Calculated properties

Ru₄WTi₅ [P4/mmm], in the V₅WRu₄ lattice; DFT-r2SCAN; mean nearest-neighbour distance 2.592 angstrom; ⟨dNN⟩ (Ti site, 8-fold coordination) 2.601 angstrom
Cd₃Sn₃S₂Te₄ [Pm], in the Sn₃Ge₃S₂Te₄ lattice; DFT-PBEsol; mean nearest-neighbour distance 2.837 angstrom; mean first-shell distance ⟨R⟩ for the Cd site 2.928 angstrom
AgGdOSe [P4/nmm], in the LaAgOSe lattice; DFT-PBEsol; mean nearest-neighbour distance 2.538 angstrom; ⟨dNN⟩ (Gd site, 4-fold coordination) 2.309 angstrom
SrRh4P3 [P4/mmm], +3.6% shear strain between [110] and [001]; DFT-r2SCAN; mean nearest-neighbour distance 2.426 angstrom; shortest bond length from P to its first coordination sphere 2.310 angstrom; d_max from P to its first coordination shell 2.434 angstrom
TiTaPt2AlCu3 [Pmm2], -3% biaxial strain in the (001) plane, other dimensions held; DFT-r2SCAN; mean nearest-neighbour distance 2.559 angstrom; shortest bond length from Al to its first coordination sphere 2.534 angstrom; d_max from Al to its first coordination shell 2.747 angstrom
GaZnCu₂Te₄ [I-4], uniaxial ε_[100] = +1%, ε⊥ = 0; DFT-r2SCAN; mean nearest-neighbour distance 2.582 angstrom; shortest bond length from Zn to its first coordination sphere 2.643 angstrom; d_max from Zn to its first coordination shell 2.645 angstrom
IrNi3Ge2Si2 [Pm], +2.4% uniaxial strain along [001], other dimensions held; DFT-r2SCAN; mean nearest-neighbour distance 2.348 angstrom; shortest bond length from Ni to its first coordination sphere 2.289 angstrom; d_max from Ni to its first coordination shell 2.926 angstrom
CoFeMn₂C₄ [I-4], in the Mn₂FeCoN₄ lattice; DFT-PBEsol; mean nearest-neighbour distance 1.810 angstrom; ⟨dNN⟩ (C site, 4-fold coordination) 1.817 angstrom
CuAuPd₆ [P4/mmm], uniaxial ε_[001] = +2.4%, ε⊥ = 0; DFT-r2SCAN; mean nearest-neighbour distance 2.738 angstrom; shortest bond length from Cu to its first coordination sphere 2.731 angstrom; d_max from Cu to its first coordination shell 2.761 angstrom
Al₃In₂As₃Sb₂ [Imm2], +1.5% biaxial (001) strain at constant perpendicular cell length; DFT-HSE06; mean nearest-neighbour distance 2.602 angstrom; shortest bond length from In to its first coordination sphere 2.667 angstrom; d_max from In to its first coordination shell 2.789 angstrom
InSbSSe₂ [P3m1], uniaxial ε_[11-20] = +1%, ε⊥ = 0; r2SCAN+D3(BJ); mean nearest-neighbour distance 2.718 angstrom; shortest bond length from Sb to its first coordination sphere 2.746 angstrom; d_max from Sb to its first coordination shell 2.915 angstrom
Sc5IrIn4 [P4/mmm], +1% biaxial strain in the (001) plane, other dimensions held; DFT-r2SCAN; mean nearest-neighbour distance 3.036 angstrom; shortest bond length from In to its first coordination sphere 3.132 angstrom; d_max from In to its first coordination shell 3.244 angstrom